DFT results

Al₃In₃SbP₂As₃ (space group P31m, trigonal) by PET-OMat-S (machine-learned potential) → volume 26.4 Å³/atom
ordered Sc₀.₈In₀.₂N (space group Immm, orthorhombic) by SevenNet-l3i5 (machine-learned potential) → volume 11.8 Å³/atom